Simulation summary

- clean Cu(111) single-crystal surface, ordered monolayer of the phosphonic acid C2H7O3P (R-PO(OH)2 → RPO3H* + ½ H2, R = ethyl), packing density 3.64 molecules/nm², 1 per supercell: rev-vdW-DF2 mean number of bonds to the surface 3 per molecule, mean bond length from the molecule's O to the surface's Cu 2.16 Å
- bare m-HfO2(-111) surface, ordered monolayer of the carboxylic acid C3H6O2 (R-COOH → RCOO* + H*, R = ethyl, H* on a surface anion), packing density 4.58 molecules/nm², 2 per supercell: rev-vdW-DF2 mean number of bonds to the surface 1.5 per molecule, mean bond length from the molecule's O to the surface's Hf 2.18 Å
- Al2O3(0001) (α phase, clean surface), ordered monolayer of the thiol C6HF5S (R-SH → RS* + H*, R = pentafluorophenyl, H* on a surface anion), packing density 2.56 molecules/nm², 1 per supercell: rev-vdW-DF2 mean number of bonds to the surface 2 per molecule, bond length from the molecule's F to the surface's Al 2.08 Å, bond length from the molecule's S to the surface's Al 2.28 Å
- bare W(110), ordered monolayer of the thiol C2H6S (R-SH → RS* + ½ H2, R = ethyl), 3.54 molecules per nm², 1 per cell: rev-vdW-DF2 mean number of bonds to the surface 3 per molecule, mean bond length from the molecule's S to the surface's W 2.45 Å
- clean Co(0001) single-crystal surface, ordered monolayer of the thiol C2H6S (R-SH → RS* + ½ H2, R = ethyl), packing density 5.44 molecules/nm², 2 per supercell: rev-vdW-DF2 mean number of bonds to the surface 3 per molecule, mean bond length from the molecule's S to the surface's Co 2.31 Å
- clean Mo(110) single-crystal surface, ordered monolayer of the phosphonic acid C6H7O3P (R-PO(OH)2 → RPO3* + H2, R = phenyl), packing density 3.58 molecules/nm², 1 per supercell: rev-vdW-DF2 mean number of bonds to the surface 5 per molecule, mean bond length from the molecule's O to the surface's Mo 2.25 Å
- α-cristobalite SiO2(101) surface with 4.9 single silanol groups per nm², ordered monolayer of the silanetriol C6H3F5O3Si (O-H* + R-Si(OH)3 → O-Si(OH)2R* + H2O, R = pentafluorophenyl), packing density 2.45 molecules/nm², 1 per supercell: rev-vdW-DF2 (remark: the silanes aren't cross-linked) mean number of bonds to the surface 1 per molecule, bond length from the molecule's Si to the surface's O 1.64 Å